First-principles data

- rutile (TiO2), Ta_Ti defect, charge +1, atom: Ti with 6 O at 1.94 to 1.99 Å, 4.6 Å from the defect: HSE06 ΔSCF on r2SCAN geometries (remark: such values missed their lab check, which had only other elements) Ti 2p core-level shift relative to the perfect crystal -0.02 eV
- amorphous SiO2 (OH/Si = 1/6, modeled as Si36O75H6), reaction Si-OH + CH3OH → Si-OCH3 + H2O of one molecule with one Si-OH bond, scissile bond 1.61 Å, one site picked for a low-lying TS, Si reaction center bound to 4 O, departing O bound to 1 H and 1 Si at 121° from the scissile bond: r2SCAN on r2SCAN+rVV10 geometries (remark: not checked against measurements; the glass is a bond-switching model; includes a lasting rearrangement of the glass) ΔE(free molecule + empty glass → pre-reaction complex) -0.22 eV
- [V(C6H5O7)(H2O)3](aq), octahedral, triplet, ligand bound by 1 alcohol O and 2 carboxyl O, protonated at carboxyl O; ligand, in any protonation state: citrate: ωB97M-V/SMD//B3LYP-D4 with no outer waters q_IAO(V) 1.45 e, net IAO charge of the citrate ligand -1.97 e, IAO charge per coordinated H2O (avg.) 0.17 e, most positive H atomic charge (IAO) 0.448 e, electron spin population at the vanadium centre 1.98
- perovskite-phase BaTiO3 with La occupying 4 of the Ba sites and Ga occupying 4 of the Ti sites in 8 formula units, a single unstressed quasi-random cell: HSE06 on r2SCAN+rVV10 geometries (remark: not checked against measurements) ΔE vs. 0.5 BaTiO3 (perovskite) + 0.5 LaGaO3 (perovskite) 59.6 meV per formula unit